Calculated properties

With r²SCAN+rVV10, we obtain for the reaction Si-O + CH3OH → Si-OCH3 + H-O of one molecule with one Si-O bond in organosilicate glass (SiCOH) with one methyl group to each Si (modelled as Si22C22O33H66) (at one 1.63 Å bond picked for a low transition state, with the attacked Si bonded to 3 O and 1 C, and the leaving O to 2 Si at an angle of 132° to the bond) (remark: this method missed its lab check on reaction energies; the glass is a bond-switching model) a free energy change of the reaction at 25 °C with every gaseous species at 1 bar of 0.62 eV, a free energy change of the reaction at 400 °C with every gaseous species at 1 bar of 1.27 eV and a free energy change of the reaction at 900 °C with every gaseous species at 1 bar of 2.09 eV.

With r²SCAN on HSE06 geometries, we obtain for Al on Si's site next to La on Hf's site in HfSiO4 (I41/amd) (charge -1, spin 1/2, about C1 symmetry, nucleus: O with 1 Al at 1.69 Å, 1 Hf at 2.02 Å and 1 La at 2.35 Å, 2.47 Å from the atom with the most spin) (remark: in a test radical the isotropic part was over 25% off the all-electron value) an isotropic part of the ¹⁷O hyperfine tensor of -14.4 MHz and an anisotropic ¹⁷O hyperfine coupling constant b (A∥ = a + 2b) of -23.1 MHz.

Calculations on an In atom (bonded to 5 O; 3.99 Å from the defect) at an O vacancy (charge +2; the missing O was bonded to 1 In and 3 Zn; nearest metals Zn at 1.9 Å, Zn at 2.4 Å, Zn at 2.4 Å, In at 2.6 Å and Zn at 3.1 Å) in In-Ga-Zn oxide (amorphous, 2:1:2 metal atomic ratio) with r2SCAN (remark: such values missed their lab check, which had only other elements; a learned potential made the glass) yield a nuclear quadrupole interaction constant C_Q(¹¹⁵In) of 372 MHz and an asymmetry parameter of the nuclear quadrupole interaction of 0.68.

With r2SCAN, we obtain for a Ga atom (bonded to 4 O; 3.60 Å from the defect) at an O vacancy (charge +2; the missing O was bonded to 3 Ga; nearest metals Ga at 1.9 Å, Ga at 2.2 Å, Ga at 2.9 Å, Ga at 3.0 Å and Ga at 3.2 Å) in amorphous Ga2O3 (remark: not checked against measurements; a learned potential made the glass; includes a lasting rearrangement of the glass; without the cell's charged background, about 0.2 eV higher per unit of positive charge; with the core hole its sign may differ) a Ga 1s XPS binding energy shift (initial-state approximation) referenced to the mean of all Ga sites in the defect-free film of 0.20 eV and a defect-induced initial-state shift in the Ga 1s binding energy of the same atom of 0.07 eV.

Calculations on an O atom (bonded to 3 Ga; to 1 In and 3 Ga without the defect; 2.95 Å from the defect) at an O vacancy (charge +2; the missing O was bonded to 2 Ga and 1 Zn; nearest metals Ga at 2.3 Å, Zn at 2.4 Å, Ga at 2.6 Å, Ga at 3.5 Å and Ga at 3.6 Å) in In-Ga-Zn oxide (amorphous, 1:4:1 metal atomic ratio) with r2SCAN (remark: such values missed their lab check; a learned potential made the glass) yield a ¹⁷O C_Q of 4.68 MHz and an asymmetry parameter of the nuclear quadrupole interaction of 0.61.

Calculations on the product complex of the gas-phase ligand exchange WF6 + GeH4 → WHF5 + GeH3F (singlet) with ωB97X-D3(BJ) yield a W–F separation for the bond that undergoes scission in the reaction of 2.28 Å, a W–F Mayer BO (bond cleaved in the reaction) of 0.27, a Ge–H separation for the bond that undergoes scission in the reaction of 3.97 Å, a Ge–H Mayer BO (bond cleaved in the reaction) of 0.00, a d(W–H) for the bond formed by the reaction of 1.68 Å and a Mayer bond order for the tungsten–hydrogen bond established in the course of the reaction of 0.94.

With LAK on r²SCAN geometries, we obtain for an O atom (bonded to 2 In and 1 Zn; 3.98 Å from the defect) at interstitial H (charge +1; as a hydroxyl; nearest metals Zn at 2.4 Å, Zn at 2.4 Å, Zn at 2.7 Å, In at 2.8 Å and Ga at 2.9 Å) in low-density a-InGaZnO4 model with ρ = 5.24 g·cm⁻³ (remark: such values missed their lab check; a learned potential made the glass; includes a lasting rearrangement of the glass) a ¹⁷O C_Q of 4.67 MHz.

Calculations on a surface Cu atom (bonded to 9 Cu, and to Ge of the adsorbate; level with the adsorbate-free surface's top heavy atom) beside intact adsorbed GeCl2 on clean Cu(111) (θ = 1.14 nm⁻²) with RPBE ΔSCF on r²SCAN+rVV10 geometries (remark: its lab check passed, but had no case like this; at best metastable, as a reacted form is lower) yield a Cu 2p3/2 binding energy (referenced to the Fermi level, calibrated to one measured line) of 933.04 eV and an EB(Cu 2p3/2) − EB(substrate Cu 2p3/2) of 0.23 eV.

With PBEsol, we obtain for the band of the N-H stretch of hydrogen-bonded NH bonded to two Si (one mode per cell) at the reacting site after the step N-H* + Si(nPr)(OMe)3 → N-Si(nPr)(OMe)2* + MeOH on β-phase Si3N4 (0001) surface with areal densities of 6.0 NH2/nm² and 6.0 NH/nm² (computational cell 1.5 nm² in area) (remark: such values missed their lab check in r2SCAN+rVV10; the product may have lower forms) a harmonic frequency of 3075 cm-1.

With r2SCAN, we obtain for Sn_W in a-W64B20N16 (arithmetic mean over sites) (remark: not checked against measurements; a learned potential made the glass; only 2 sites gave a value; sites were chosen for an easy hop of the host's atom) an attractive interaction energy with a neighbouring W vacancy (negative if repulsive) of 0.89 eV, a migration barrier into a neighboring W vacancy of 0.17 eV and a ΔQ relative to W self-diffusion (ΔEm − Eb, vacancy mechanism, Eb > 0 for attraction) of -1.61 eV.

With r²SCAN on r²SCAN+rVV10 geometries, we obtain for a surface O atom (bonded to C and Si, and to Al of the adsorbate; 0.9 Å below the adsorbate-free surface's top heavy atom) beside reacted AlMe3 (split into C2H6Al (on O) and C2H6 (with CH3 from the slab, with no bond to the surface)) on α-cristobalite SiO2(101) surface with 4.9 OCH3 groups per nm² (θ = 0.61 nm⁻²) (remark: other products may be lower) a ground-state partial charge on O from Bader analysis of -1.45 e and an O Bader charge (core-hole state, incl. hole charge) of -0.84 e.

With HSE06 on r²SCAN+rVV10 geometries, we obtain for a bilayer of ZrSSe (Se-Zr-S from the bottom) on ZrS2 in AbC AbC stacking (sites lettered from the bottom, anions in capitals, strained to a common lattice) (remark: not checked against measurements) a VBM at Γ relative to the vacuum level above of -6.386 eV, a layer 1 character of the valence-band maximum (bottom layer = 1) of 0.00 %, a layer 2 character of the valence-band maximum (bottom layer = 1) of 100 %, an EC(M) − E_vac,top of -5.056 eV, a projected weight of the lowest-energy conduction band state on layer 1 from the bottom of 62 % and a projected weight of the lowest-energy conduction band state on layer 2 from the bottom of 38 %.

With LC-ωPBE-D3(BJ)/SMD//B3LYP-D4, we obtain for the reaction of H3PO4 with AlF2(H2O)–NHAl(OH)2(H2O) (model compound for AlN) that cleaves the Al–N linkage in aqueous solution (1 M etchant, 3 more waters treated explicitly, bond from the metal to the incoming group forms first) (remark: this method missed its lab check; no saddle was found, so a constrained structure stands in for it; includes the metal's uptake of water; the metal may hold too few waters; forms with a further bridge, which can be much lower, were left out) a ΔG_TS2 relative to the free reactants (Al-N breaking, T = 25 °C) of 9.4 kJ/mol.

With r²SCAN+rVV10, we obtain for a 3-atom rhenium cluster supported on hydroxylated α-Al2O3(0001) bearing 15.3 bridging OH per square nanometre (lowest total energy among the structures sampled, no cluster-surface reaction) (remark: this method missed its lab check) a per-atom dissociation energy of the supported cluster into isolated adatoms of 2.39 eV, an energy per atom relative to the bulk metal of 4.78 eV and an average binding energy per atom of the supported cluster, free-atom reference (positive = bound) of 3.18 eV.

Calculations on the reaction SiH3N(CH3)2* → SiH2N(CH3)2* + H* on Si-terminated NiSi2(111) precovered with 1.7 PF3 per nm² (slab area 1.15 × 10⁻¹⁴ cm² per cell) with r²SCAN+rVV10//rev-vdW-DF2 (remark: the same calculation in rev-vdW-DF2 missed its lab check on clean surfaces' barriers; the barrier may be too high, as the path starts above the reactants' lowest state; the saddle has no imaginary mode on a rigid slab) yield a ΔETS relative to the clean surface (gas-phase reference for both) of -0.10 eV.

Calculations on a Zn atom (bonded to 3 O and 1 H; to 4 O without the defect; 2.13 Å from the defect) at an O vacancy with one H 2.7 Å away (charge -1; as H on metal; the missing O was bonded to 1 In, 1 Ga and 1 Zn; the metals nearest to the vacant site are Zn at 1.8 Å, In at 1.8 Å, In at 2.8 Å, In at 2.9 Å and Ga at 3.1 Å) in In-Ga-Zn oxide (amorphous, 4:2:3 metal atomic ratio) with r2SCAN (remark: not checked against measurements; a learned potential made the glass; metals trap two of the electrons, and in HSE06 such forms are almost never as stable as charge +1; without the cell's charged background, about 0.2 eV higher per unit of positive charge; with the core hole its sign may differ) yield a Zn 1s XPS binding energy shift (initial-state approximation) referenced to the mean of all Zn sites in the defect-free film of 0.48 eV and a defect-induced initial-state shift in the Zn 1s binding energy of the same atom of 0.52 eV.

Calculations on I-precovered (5.9 atoms/nm²), Si-terminated C54-TiSi2(111) with adsorbed SiCl4 (slab area 1.36 × 10⁻¹⁴ cm² per cell) with RPBE//rev-vdW-DF2 (remark: the same calculation in rev-vdW-DF2 missed its lab check on clean surfaces; the layer has a lower arrangement that the search missed) yield an adsorption energy ΔE_ads (exothermic negative) of 0.45 eV and a change in adsorption energy relative to the clean surface (positive = weaker binding) of 0.24 eV.

With HSE06 on r²SCAN+rVV10 geometries, we obtain for tetragonal (P42/nmc) HfO2 with N on 3.12% of the anion sites and compensating vacancies on 1.56% of the O sites (clamped to the polar phase's (111) plane at -2% biaxial strain, in its own lowest orientation, Hf32O61N2 cell) (remark: the same calculation in r2SCAN+rVV10 missed its lab check; the tetragonal cell is distorted, and is tetragonal only on average) an energy referenced to the polar Pca21 film of 15.0 meV per formula unit.

Calculations on the pre-reaction complex for the gas-phase abstraction reaction Nb(CH3)3Cl2 + O → Nb(CH2)(CH3)2Cl2 + OH (triplet electronic state) with ωB97X-D3(BJ) yield an entropy relative to the separated reactants at 298 K and 1 bar of -73.1 J/(mol K), an additional inter-reactant Nb–O bond distance of 1.67 Å, a bond order (Mayer) of the additional Nb···O bonding interaction between the reactants of 2.18, a Hirshfeld partial charge summed over the first reactant's atoms of 0.36 e and a total spin population on the atoms of the first reactant of 1.98.

Calculations on the reaction PH3(g) + Cl* → PH2* + HCl(g) (exchange with a surface group; the two bonds swap partners) at a surface Ge atom on Ge(110)-Cl surface (slab model with a 1.36 nm² lateral cell) with RPBE//r²SCAN+rVV10 (remark: not checked against measurements; includes the strain of a crowded layer) yield a ΔE_ads before reaction (negative if bound) of 0.03 eV, an energy of the separated products relative to the separated reactants of 0.18 eV, an E_rxn with the gaseous product still adsorbed, relative to the separated reactants of 0.22 eV and a desorption energy E_des (gaseous product) of -0.04 eV.

Calculations on an O atom (bonded to 2 Ga and 1 Zn; 3.18 Å from the defect) at an O vacancy holding one H (charge +1; as H on metal; the missing O was bonded to 1 Ga and 2 Zn; nearest metals Zn at 2.0 Å, Ga at 2.1 Å, Zn at 2.3 Å, Ga at 2.9 Å and Ga at 3.2 Å) in a-Ga-Zn-O (cation ratio Ga:Zn = 1:1) with r2SCAN (remark: not checked against measurements; a learned potential made the glass; without the cell's charged background, about 0.2 eV higher per unit of positive charge; with the core hole its sign may differ) yield an O 1s XPS binding energy shift (initial-state approximation) referenced to the mean of all O sites in the defect-free film of 0.20 eV and a defect-induced initial-state shift in the O 1s binding energy of the same atom of 0.06 eV.

Calculations on the metathesis reaction WH(O)2Cl + AlH3 → WH2(O)2 + AlH2Cl in the gas phase with r²SCAN-D4//ωB97X-D3(BJ) (remark: not checked against measurements) yield a singlet TS enthalpy at 298 K with respect to the isolated reactants (step 2 of 2) of -121.4 kJ/mol.

Calculations on the removal of one surface atom as GaBr3(g) on GaN(0001) with 75% of the surface Ga atoms terminated by OH and 25% by H2O, after replacement of 8.6 OH/nm² with Br (periodic surface cell, 1.05 nm² in area) with r²SCAN+rVV10 (remark: not checked against measurements; a rebuilt layer, which a real surface needn't reach; an upper bound; the polar slab has an unscreened field; the starting surface has a lower form) yield a ΔE_rem (minimum over sites found, any ligands supplied by the surface) of 3.41 eV.

With PBE0-D3(BJ)//ωB97X-D3(BJ), we obtain for the post-reactive complex for NbH2Cl3 + AlH3 → NbH3Cl2 + AlH2Cl (ligand exchange, gas phase) (S = 0) (remark: not checked against measurements) a H(298 K) − ΣH(free reactants, 298 K) of -150.4 kJ/mol.

With r2SCAN, we obtain for a Zn atom (bonded to 3 O; to 4 O without the defect; 2.17 Å from the defect) at an O vacancy holding one H (charge +1; as H on metal; the missing O was bonded to 1 Ga and 3 Zn; nearest metals Zn at 1.8 Å, Zn at 1.8 Å, Zn at 2.2 Å, Ga at 2.7 Å and Zn at 3.3 Å) in In-Ga-Zn oxide (amorphous, 1:1:2 metal atomic ratio) (remark: such values missed their lab check; a learned potential made the glass) a ⁶⁷Zn quadrupolar coupling constant C_Q of 45.2 MHz and an asymmetry parameter of the nuclear quadrupole interaction of 0.50.

Calculations on the aqueous oxidation of the Si-Si bond of SiH2(SiH3)-SiH3 (a silicon cluster model) by H2O2 with H3O⁺ (microsolvated by 3 additional waters, 1 M etchant with its components preassociated, oxidation in a single step) with ωB97M-V/SMD//B3LYP-D4 (remark: this method missed its lab check) yield a log10 of the per-bond transition state theory rate in s⁻¹ at 25 °C with 1 M preformed etchant complex of -9.8.

With HISS, we obtain for a Si vacancy near the SiO2/Si0.75Ge0.25(110) interface (Si0.75Ge0.25 strained to Si) (0.8 Å deep on the Si0.75Ge0.25 side of interface 2, 1 O + 3 Si nearest neighbours, EF = E_VBM(Si0.75Ge0.25), referenced to elemental Si) (remark: one site in one model; includes a wider rearrangement of the stack; not converged with the cell's size; not checked against measurements) a formation energy for a defect charge of 0 of 2.66 eV.

With DD-r²SCAN, we obtain for Ga(Zr) in m-zirconium dioxide (total magnetization (μB): 1 for q = 0, 0 for q = -1) (remark: the same atoms are lower as another defect; the host also self-traps holes; from an extrapolated curve; such barriers missed their lab check, and real ones can be far lower) a classical hole capture barrier at charge -1 from the configuration coordinate diagram of 0.00 eV and a Marcus activation energy for hole capture by the defect in charge state -1 of 0.00 eV.

With r²SCAN+rVV10//rev-vdW-DF2, we obtain for the reaction CH3C(O)CHC(CH2)O* → CH3CCHC(CH2)O* + O* on Al/Cu-terminated η2-CuAl(001) (axes b < c < a) (remark: not checked against measurements) an energy of reaction with all species adsorbed separately of 0.05 eV.

With HSE06 ΔSCF on r²SCAN geometries, we obtain for the Sr(Hf)–H(i) complex in HZO (Pc) (polar orthorhombic phase, Hf and Zr in alternate (001) planes, charge -3, atom: Sr with 7 O at 2.34 to 2.51 Å and 1 H at 2.40 Å, part of the defect) (remark: such values missed their lab check, which had only other elements) a Sr 3d XPS chemical shift vs. Sr on the Hf site (q = -2) of 0.11 eV.

With r²SCAN+rVV10, we obtain for a neutral S atom on C's site in C(001)-(2×1):H (slab model with a 1.01 nm² lateral cell) (remark: a carrier lies partly on the slab's underside) a Bader charge of S in the top atomic layer of 0.37 e, a Bader charge of the S atom (in the third atomic layer (between the dimer rows)) of 0.49 e, a Bader charge of the S atom (in the fourth atomic layer (between the dimer rows)) of 0.55 e and a Bader charge of the S atom (in the top atomic layer, without that site's H) of 0.03 e.

Calculations on Si-for-Hf substitution at the (010)-plane 180° ferroelectric domain wall in o-phase (Pca2_1) HfO2 (with the tetragonal pattern reversed and the polar layers in register, which is locally Pbca, at -2% biaxial strain across the polar axis, charge 0, defect at (0, 0, 0) of the non-polar parent's cell, one defect per 52 Å² of wall) with r²SCAN+rVV10 (remark: not checked against measurements) yield a defect–wall interaction energy, with attraction counted as positive of 0.015 eV and an abs(ΔE) between the two domains of 0.000 eV.